CuPt-ordered AlAs2Ga (01-18) | DFT (r2SCAN) | specific surface energy: 0.79 J/m2
CdAlBiTe in R3m, (11-20) surface | DFT (PBEsol) | specific surface energy: 0.35 J/m2
CuHf4Si4 (001) in C2/m | DFT (r2SCAN) | specific surface energy: 2.00 J/m2
CsCu3O2 (0001) in P-3m1 | DFT (r2SCAN) | specific surface energy: 0.29 J/m2
Ti8ON3 in C2/m, (100) surface | DFT (r2SCAN) | specific surface energy: 2.30 J/m2
PdIn3Sn4 in I4/mmm, (100) surface | r²SCAN+rVV10 | specific surface energy: 0.20 J/m2
Ho2O2S in P-3m1, (0001) surface | r²SCAN+rVV10 | specific surface energy: 1.33 J/m2
MnMoTa4 (102) in P4/mmm, spin-restricted | DFT (r2SCAN) | specific surface energy: 2.98 J/m2
Hf2Te3 (11-20) in R-3 | DFT (r2SCAN) | specific surface energy: 0.59 J/m2
Cu5Ge in R32, (11-23) surface | DFT (r2SCAN) | specific surface energy: 1.31 J/m2
Nb3Sn2Ta3 (01-12) in R32 | DFT (r2SCAN) | specific surface energy: 2.16 J/m2
Cu4Sr3Zn4 (310) in Immm | DFT (r2SCAN) | specific surface energy: 0.77 J/m2
In5Se8 (210) in F-43m | DFT (r2SCAN) (remark: perhaps lowered by a distortion) | specific surface energy: 0.15 J/m2
As2Sc5Se4 (131) in C2/m | r²SCAN+rVV10 | specific surface energy: 0.77 J/m2
Co2Fe8Ga (50-1) in C2/m | DFT (r2SCAN) | specific surface energy: 2.47 J/m2
Ho2MgO6Ti (010) in P21/c | DFT (r2SCAN) | specific surface energy: 1.47 J/m2
Mg2RuSi2 (20-1) in C2/m | DFT (r2SCAN) | specific surface energy: 0.97 J/m2
Sc10Ge3Sb3 in P-62m, (11-22) surface | DFT (r2SCAN) | specific surface energy: 1.20 J/m2
PbGeSe2 in Pm, (010) surface | r²SCAN+rVV10 | specific surface energy: 0.38 J/m2
In4SbS8 in Cm, (001) surface | r²SCAN+rVV10 | specific surface energy: 0.23 J/m2
YRh4Ge2 in Pnma, (001) surface | DFT (r2SCAN) | specific surface energy: 1.65 J/m2
BeCu2SnTe4 (111) in I-42m | r²SCAN+rVV10 | specific surface energy: 0.52 J/m2
PbTe4Y2 (40-1) in C2/m | r²SCAN+rVV10 | specific surface energy: 0.39 J/m2
tetragonal BFe2 (001) in I4/mcm | DFT (r2SCAN) | specific surface energy: 2.80 J/m2